DFT results

Calculations on a (10$\bar{1}$0) slab of Sc$_2$Pd$_3$Ga in #164 with r²SCAN yield a vacuum work function of 3.88 eV.
With r2SCAN+rVV10, we obtain for a (113) slab of LaAg$_2$Bi$_2$ in #129 a vacuum work function of 3.97 eV.
With r²SCAN, we obtain for the (10-10) surface of Zr2ZnN in P63/mmc a vacuum work function of 3.38 eV.
Calculations on a (010) slab of Ni$_5$Cu$_7$ in #65 with r²SCAN yield a vacuum work function of 4.51 eV.
With r²SCAN, we obtain for a (310) slab of Fe$_2$NiB in #82 a vacuum work function of 4.38 eV.
With r2SCAN+rVV10, we obtain for the (201) surface of RbCuTe2 in P4/nmm a vacuum work function of 4.25 eV.
With r2SCAN+rVV10, we obtain for a (10$\bar{1}$) slab of Zr$_{24}$P$_8$H in #3 a vacuum work function of 3.15 eV.
With r²SCAN, we obtain for a (211) slab of Nb$_2$ReB$_2$ in #127 a vacuum work function of 4.29 eV.
Calculations on a (211) slab of GdMoB$_4$ in #55 with r²SCAN yield a vacuum work function of 3.92 eV.
Calculations on a (210) slab of V$_6$CoNi in #200 (spin polarisation off) with r²SCAN yield a vacuum work function of 4.23 eV.
With r²SCAN, we obtain for a (201) slab of SrPd$_4$Te$_2$ in #136 a vacuum work function of 4.12 eV.
Calculations on a (331) slab of Heusler Cu$_2$MnSn with r²SCAN yield a vacuum work function of 4.21 eV.